Simulation summary

[DFT (LDA)] Cd₂ZnSTe₂ in No. 44, ε_biax = +1% in the (001) plane: strain energy Es = 0.842 meV atom⁻¹, average in-plane stress (σxx + σyy)/2 (tensile > 0) = 0.536 GPa